DFT results

V4Zr in I4/m
functional: WC
average DOS within approximately ±0.2 eV of the Fermi level: 1.593 states/eV per atom

Ni₅Si in Pmmn, ferromagnetic order
functional: MS-PBEl
average DOS within approximately ±0.4 eV of the Fermi level: 0.847 states/eV per atom
spin polarization ratio near the Fermi energy: -35.29 %
maximum spin magnetic moment on a single atom: 0.433 Bohr magnetons

HfTiVTe₆ in P3m1
functional: rev-vdW-DF2
length of lattice vector a: 3.789 angstrom
cell parameter along the c axis: 19.56 angstrom
ρ: 7.122 g/cc
nearest-neighbor distance averaged over all atoms: 2.787 angstrom

BaRh3Ge2 in P6/mmm
functional: r2SCAN-L
remark: doubtful
average DOS within approximately ±0.2 eV of the Fermi level: 0.271 states/eV per atom

GaPbBi₂ in Fm3̄m
functional: LAK
remark: doubtful
average DOS within approximately ±0.2 eV of the Fermi level: 0.692 states/eV per atom
Fermi-surface average of v_F: 9.089 10⁵ m/s

Fe₆NiPtN₂ in I4/mmm
functional: PBEsol
net spin moment: 1.6 Bohr magnetons per atom

C₇H₃F₂As in P2₁/m
functional: rVV10
enthalpy of formation: -0.2 eV/atom

ordered TiP₀.₅Sb₀.₅ in P6₃/mmc, +1% strain applied along the [112̄0] axis
functional: MVS
theoretical E_gap: 0.0 eV

Hf4Fe3Co in Pmmm
functional: PBEsol+SOC
net spin moment: 0.1 Bohr magnetons per atom

RuNiCu in Imm2, at 2.5 gigapascals
functional: r2SCAN
average DOS within approximately ±0.2 eV of the Fermi level: 1.369 states/eV per atom
Fermi-surface average of v_F: 2.153 10⁵ m/s

Sr₄CuAuAs₂ in I4mm
functional: r2SCAN
remark: doubtful
average DOS within approximately ±0.4 eV of the Fermi level: 0.251 states/eV per atom

TaNiPt in C2/m, at 6 gigapascals
functional: PBEsol
mean atomic volume: 14 Å³ per atom

alpha-PbO2-type germanium dioxide, (010) biaxial strain, ε = -1%
functional: MS-B86bl
strain energy per atom: 3.836 meV atom⁻¹
mean in-plane normal stress in the tension-positive convention: -4.766 GPa

Ti₂CoVSi₂ in R3m
functional: MN15-L
net spin moment: 0.3 Bohr magnetons per atom

RhCo7 in P-6m2, +2.4% biaxial strain in the (11-20) plane
functional: r2SCAN
mean atomic volume: 11 Å³ per atom

Ti2Al2C3 in C2/m, +4.5% shear strain between [001] and [010]
functional: MS-PBEl
average DOS within approximately ±0.2 eV of the Fermi level: 0.334 states/eV per atom

CrHfF₆ in I4/mmm, antiferromagnetic order between adjacent (110) planes
functional: PBEsol
maximum spin magnetic moment on a single atom: 3.690 Bohr magnetons
energy relative to the FM-initialized state: -3.17 meV per Cr atom

Fe4PtCo3 in C2/m
functional: PBEsol
net spin moment: 1.9 Bohr magnetons per atom

Mg5MnPt6 in Immm
functional: optB88-vdW
remark: not the ground state
net spin moment: 0.4 Bohr magnetons per atom

V₂CrSi₆ in C222
functional: r2SCAN
average DOS within approximately ±0.2 eV of the Fermi level: 0.543 states/eV per atom

Ta₂Sn₂S₇Se in P3m1, at 1 gigapascals
functional: LDA
average DOS within approximately ±0.4 eV of the Fermi level: 0.337 states/eV per atom

WMo₃SSe₇ in Pm
functional: PET-OMAD-S (machine-learned potential)
remark: doubtful: it includes the strain energy of another functional's geometry
enthalpy of formation: -0.7 eV/atom

alpha-molybdenum monoboride, -1.5% strain applied along the [001] axis
functional: r2SCAN
mean lateral strain ε_lat: 0.388 %

P4Te3 in R-3m
functional: r2SCAN
compression modulus: 28 GPa

Pd2CuGe in Fm-3m
functional: AM05
remark: doubtful: it includes the strain energy of another functional's geometry
enthalpy of formation: -0.4 eV/atom

C₂H₈INOGe in P1̄, at 4.5 gigapascals
functional: rVV10
mean atomic volume: 10 Å³ per atom

Cs₂HAuBr₆ in I4/mmm, fixed Cs₂HAuI₆ cell
functional: HSE06
nearest-neighbor distance averaged over all atoms: 2.582 angstrom
d_avg (Br site to first-shell neighbours): 2.199 angstrom

Ti₂MnIr₂PdIn₂ in P4̄m2
functional: r2SCAN
average DOS within approximately ±0.2 eV of the Fermi level: 0.323 states/eV per atom

YZrNO2 in I212121, at 4 GPa
functional: HSE06
length of lattice vector a: 5.614 angstrom
b-axis lattice constant: 5.732 angstrom
cell parameter along the c axis: 8.043 angstrom
ρ: 5.803 g/cc
nearest-neighbor distance averaged over all atoms: 2.129 angstrom
shortest N nearest-neighbour distance: 2.047 angstrom

C₄H₂₁NO₆ in P2₁/m, at 0.5 gigapascals
functional: LDA
remark: doubtful: the cell isn't fully relaxed
theoretical direct gap E_g,dir: 6.874 eV

MgCdSn₂O₄ in Cmmm, fixed MgCdZn₂O₄ cell
functional: EV93
average DOS within approximately ±0.2 eV of the Fermi level: 0.258 states/eV per atom

CdS in R3m, at 1.5 GPa
functional: PBEsol+D3(BJ)
theoretical E_gap: 1.3 eV
measured: CdS (wurtzite, P63mc) at ambient pressure: band gap = 2.42 eV (at Γ)